DFT results

At the r²SCAN level, Ta4CdCa3O14 in No. 166 shows a density of 6.92 g/cm³, an energy above competing phases of 2 meV/atom and a cohesive energy of 6.71 eV/atom.
According to r²SCAN, B2 CuSc in No. 221 (spin-restricted) has a density of 5.32 g/cm³, a cohesive energy of 4.23 eV/atom and a states at Fermi level of 0.62 per eV per atom.
At the r²SCAN level, VBa3O5 in No. 130 shows a density of 5.70 g/cm³, an energy above competing phases of -9 meV/atom and a cohesive energy of 5.72 eV/atom.
According to r²SCAN, Zn3Tc11W9Si37 in No. 99 has a density of 8.36 g/cm³, an energy above competing phases of 38 meV/atom and a states at Fermi level of 0.20 per eV per atom.
According to r²SCAN+rVV10, NaCl-type CaSe has a density of 3.83 g/cm³, an energy above competing phases of -394 meV/atom and a cohesive energy of 4.79 eV/atom. Experimentally, CaSe (Fm-3m) has a density of 3.82 g/cm³ and a cohesive energy of 776 kJ/mol (heats of formation).
At the r²SCAN level, LiP3H2 in No. 7 shows a density of 1.64 g/cm³ and a cohesive energy of 2.96 eV/atom.
At the HSE level, ThCa26C27Se9 in No. 156 shows a density of 3.20 g/cm³ and an energy above competing phases of 114 meV/atom.
At the r²SCAN level, WBa3N4 in No. 61 shows a density of 6.24 g/cm³, an energy above competing phases of -193 meV/atom and a cohesive energy of 5.29 eV/atom.
At the r²SCAN level, Pt3Hf3Sb4 in No. 220 shows a density of 12.85 g/cm³, an energy above competing phases of 100 meV/atom and a cohesive energy of 5.42 eV/atom.
According to r²SCANh, V16NiAg8Ca3O48 in No. 75 has a density of 4.09 g/cm³ and an energy above competing phases of 19 meV/atom.
According to r²SCAN, AgIrO3 in P-1 has a density of 8.76 g/cm³, an energy above competing phases of 57 meV/atom, a cohesive energy of 4.28 eV/atom and a states at Fermi level of 0.25 per eV per atom.
According to GGA-PBEsol, Sc2SiS in P63/mmc has a density of 3.36 g/cm³, an energy above competing phases of 165 meV/atom and a states at Fermi level of 0.51 per eV per atom.
At the r²SCAN level, Lu7BiO12 in C2/c shows a density of 9.46 g/cm³, an energy above competing phases of 20 meV/atom and a cohesive energy of 6.85 eV/atom.
According to r²SCAN, Ta4Ca2C5 in No. 164 has a density of 9.53 g/cm³, an energy above competing phases of 82 meV/atom, a cohesive energy of 7.20 eV/atom and a states at Fermi level of 0.41 per eV per atom.
According to r²SCAN+rVV10, BaKRbSiTe4 in No. 23 has a density of 4.49 g/cm³ and a cohesive energy of 3.45 eV/atom.
According to r²SCAN, Ta4CN3 in No. 194 has a density of 14.89 g/cm³, an energy above competing phases of 50 meV/atom, a cohesive energy of 7.87 eV/atom and a states at Fermi level of 0.21 per eV per atom.
According to r²SCAN, PdMgSe2 in No. 131 has a density of 4.95 g/cm³, an energy above competing phases of 155 meV/atom and a cohesive energy of 3.49 eV/atom.
According to r²SCAN, Cd3Ni2Hf in No. 227 has a density of 10.22 g/cm³, an energy above competing phases of 76 meV/atom, a cohesive energy of 3.32 eV/atom and a states at Fermi level of 0.33 per eV per atom.
According to r²SCAN, InW17As2 in No. 123 has a density of 16.94 g/cm³, an energy above competing phases of 75 meV/atom, a cohesive energy of 7.15 eV/atom and a states at Fermi level of 0.42 per eV per atom.
At the r²SCAN level, NbTa16Al7O48 in No. 65 shows a density of 8.39 g/cm³, an energy above competing phases of 50 meV/atom and a cohesive energy of 7.13 eV/atom.
At the GGA-PBEsol level, C49 HfSi2 shows a density of 8.19 g/cm³, an energy above competing phases of -63 meV/atom and a states at Fermi level of 0.21 per eV per atom. In experiments on it, the density is 8.03 g/cm³ (theoretical density).
At the r²SCAN level, ordered Ta0.5Nb0.5Si2 in No. 181 shows a density of 7.38 g/cm³, an energy above competing phases of 0 meV/atom, a cohesive energy of 6.01 eV/atom and a states at Fermi level of 0.32 per eV per atom.
At the r²SCAN level, Ag2NiY2 in No. 139 shows a density of 7.35 g/cm³, an energy above competing phases of 55 meV/atom, a cohesive energy of 4.01 eV/atom and a states at Fermi level of 0.54 per eV per atom.
According to r²SCAN+rVV10, Al2ZnTe4 in No. 82 has a density of 4.91 g/cm³, an energy above competing phases of -24 meV/atom and a cohesive energy of 3.29 eV/atom. Measurements on it find a density of 4.95 g/cm³ (defect chalcopyrite, structure assignment uncertain).
At the r²SCAN level, orthorhombic Mo2C shows a density of 9.09 g/cm³, an energy above competing phases of -27 meV/atom, a cohesive energy of 6.42 eV/atom and a states at Fermi level of 0.52 per eV per atom. When it is measured, the density is 9.18 g/cm³ (orthorhombic, 298 K). When Mo2C (β, hexagonal, P63/mmc) is measured, the cohesive energy is 7.18 eV per atom (atomization energy from thermochemical data at 298 K).
At the rev-vdW-DF2 level, Nb4SbO8(PO4)3 in P-4 shows a density of 4.36 g/cm³ and an energy above competing phases of 58 meV/atom.
At the r²SCAN level, Co2Y2O7 in No. 227 shows a density of 5.73 g/cm³ and a cohesive energy of 5.79 eV/atom.
At the r²SCAN level, PrScS3 in Pnma shows a density of 4.15 g/cm³ and an energy above competing phases of -16 meV/atom.
At the r²SCAN level, LiAlSnSiN4 in I-4 shows a density of 4.40 g/cm³, an energy above competing phases of 23 meV/atom and a cohesive energy of 4.98 eV/atom.
According to r²SCAN+rVV10, SnSi5 in No. 12 has a density of 3.20 g/cm³, an energy above competing phases of 60 meV/atom and a cohesive energy of 4.53 eV/atom.
At the r²SCAN+rVV10 level, GaCuAgBS4 in No. 17 shows a density of 4.57 g/cm³, an energy above competing phases of 49 meV/atom and a cohesive energy of 4.11 eV/atom.
At the r²SCAN level, Zr2Be2C3 in R-3m shows a density of 5.35 g/cm³, an energy above competing phases of 60 meV/atom, a cohesive energy of 6.61 eV/atom and a states at Fermi level of 0.09 per eV per atom.